Rh-Pd-Pt compound Rh$_6$PdPt$_2$ in P4$_2$/mnm
functional: DFT (r2SCAN)
magnetization M: 0.08 μ_B/atom

Fe7Si in I4/mmm
functional: DFT (r2SCAN)
magnetization M: 2.20 μ_B/atom

Eu2CuAuBi2 in P3m1
functional: r2SCAN+rVV10
magnetization M: 2.33 μ_B/atom

Ti-Co-Zn compound Ti$_3$CoZn in P2$_1$/m
functional: DFT (r2SCAN)
magnetization M: 0.00 μ_B/atom

strontium lanthanum copper oxide (Sr$_2$LaCu$_3$O$_7$) in Pmmm
functional: DFT (r2SCAN)
magnetization M: 0.00 μ_B/atom

Ta-V-Ru compound TaV$_5$Ru$_6$ in Cmmm
functional: DFT (r2SCAN)
magnetization M: 0.41 μ_B/atom

La-Fe-Zn compound La$_3$FeZn in C2/m
functional: DFT (r2SCAN)
magnetization M: 0.00 μ_B/atom

Eu2IBr3 in P63mc
functional: r2SCAN+rVV10
magnetization M: 2.33 μ_B/atom

strontium lanthanum vanadium oxide (SrLaVO$_4$) in Cc
functional: r2SCAN+U
magnetization M: 0.00 μ_B/atom

nickel palladium oxide (Ni$_2$PdO$_4$) in Cmmm
functional: r2SCAN+U
magnetization M: 0.00 μ_B/atom

gadolinium phosphide (GdP$_5$) in P2$_1$/m
functional: DFT (r2SCAN)
magnetization M: 0.00 μ_B/atom

Zr2RuZn3 in R-3m
functional: DFT (r2SCAN)
magnetization M: 0.19 μ_B/atom

Fe-Rh-Pd compound Fe$_2$Rh$_3$Pd$_3$ in Pmmm
functional: DFT (r2SCAN)
magnetization M: 1.20 μ_B/atom

Eu2SiO4(CO3) in P-1
functional: DFT (r2SCAN)
magnetization M: 1.09 μ_B/atom

C20H8F12N2O8Ru2 in P-1
functional: r2SCAN+rVV10
magnetization M: 0.00 μ_B/atom

V-Pd-Au compound VPd$_6$Au$_5$ in Cmmm
functional: DFT (r2SCAN)
magnetization M: 0.00 μ_B/atom